DFT results

formula; symmetry; case; method; remark; result; expt.
CuAl2-type Fe2B; -; -; r2SCAN; -; "a-axis length 5.091 angstrom; cell parameter along the c axis 4.236 angstrom"; a = 5.109 Å (tetragonal)
MnPSe3; C2/m; -; r2SCAN+rVV10; not the ground state; net spin moment 1.00 μB/atom; -
ZnWO4; P2/c; (001) surface, 5.0 Å film; PBEsol; -; E_vac − E_VBM 7.92 eV; -
Ir4ScSm; F-43m; substitutional iron impurity at the iridium site (FeIr), 25% Fe doping; PBEsol; -; "total magnetization of the cell 7.643 μ_B; maximum local spin moment 5.220 μ_B"; -
ordered Al0.5Ga0.5N; Cm; -; PET-OMAD-S (machine-learned potential); -; Debye characteristic temperature from elastic data 708.2 K; -
SiSeS; Ima2; -; PBE+D3(BJ); -; average distance from S to its 2 nearest neighbors 2.150 angstrom; -
GeBiSbS4; R3m; -; rev-vdW-DF2; -; "a-axis length 3.910 angstrom; cell parameter along the c axis 37.86 angstrom"; -
InCuAg2(100) slab; I-4m2; t_film = 6.1 Å; PBEsol; -; surface energy γ 1.08 J/m^2; -
Cd2AsI; P3m1; -; PBE+D3(BJ); -; lowest optical phonon frequency at Γ (imaginary shown as negative) 27.92 cm-1; -
SiS2; -; (110) slab, ca. 10 Å thick; r2SCAN; -; E_vac − E_VBM 7.04 eV; -
L12 Pt3Pd(111) slab; -; t_film = 4.6 Å; EAM (force field); -; surface energy γ 2.03 J/m^2; -
Ta5Ge3; Fmmm; neutral tantalum-site vacancy (VTa) (4-fold site), supercell of 32 atoms; r2SCAN; -; "average displacement of first-nearest-neighbor atoms away from the defect site -0.250 angstrom; largest displacement of a host atom 0.252 angstrom"; -
NiCoAl; F-43m; (110) surface, 3.9 Å film; PBE; -; "average nearest-neighbor distance 2.328 angstrom; film thickness (nucleus to nucleus) 2.170 angstrom; shortest interatomic distance 2.314 angstrom"; -
Zn2HfGeO6; R3; -; PBEsol; -; incompressibility 212 GPa; -
γ-InSe; -; substitutional tin impurity at the indium site (SnIn) (site 1 of 2), substituted fraction x = 1/14; r2SCAN+rVV10; doubtful: it includes the strain energy of another functional's geometry; substitutional energy 1.35 eV; -
Cs2HgS2; Pbam; -; HSE06; -; calculated bandgap energy 3.32 eV; -